compound & symmetry & system & method & remark & energy of substitution [eV] \\
\hline
InGa$_{5}$P$_{4}$As$_{2}$ & C222 & substitutional Si on the As site, 1 in 4 & PET-OMAD-S (machine-learned potential) & - & 1.25 \\
Ti2TaZn6 & P6/mmm & Mg substituting for Zn, 1 in 18 & r2SCAN+SOC & doubtful: it includes the strain energy of another functional's geometry & 0.97 \\
AlB2-type TaB$_{2}$ & - & substitutional Ca on the Ta site, 1 in 24 & PBEsol & - & 0.41 \\
intermetallic WAl$_{5}$ & P6$_{3}$22 & substitutional Nb on the W site, 1 in 6 & PET-OMat-S (machine-learned potential) & - & -0.47 \\
SnGe9 & Cm & In substituting for Ge (site 4 of 5), 1 in 27 & MACE-MPA-0 (machine-learned potential) & - & 0.47 \\
ordered Cd$_{0.25}$Hg$_{0.5}$Zn$_{0.25}$S & P3m1 & substitutional Ga on the Cd site, 1 in 4 & PBEsol & - & 0.40 \\
intermetallic Ag$_{5}$In$_{3}$ & Cmmm & substitutional Pt on the Ag site (site 1 of 3), 1 in 20 & MACE-MPA-0 (machine-learned potential) & - & -0.53 \\
Ta2Zn3Al3 & Pmmm & Ag substituting for Zn (next to 4 Al, 4 Ta and 4 Zn), 1 in 12 & MACE-MPA-0 (machine-learned potential) & - & 0.44 \\
HfZr3S4Se4 & P3 & Sb substituting for S (next to 1 Hf and 2 Zr), 1 in 12 & MACE-MPA-0+D3(BJ) (machine-learned potential) & - & 2.50 \\
intermetallic Ta$_{3}$Sn & Pm-3n & substitutional W on the Sn site, 1 in 8 & PBEsol & - & -0.18 \\
intermetallic Ta$_{4}$Mo$_{5}$ & I4/mmm & substitutional Nb on the Ta site, 1 in 12 & OFR2 & doubtful: it includes the strain energy of another functional's geometry & 0.06 \\
intermetallic Ga$_{2}$Al & P4/mmm & substitutional Ge on the Ga site, 1 in 36 & HSE06 & - & 0.36 \\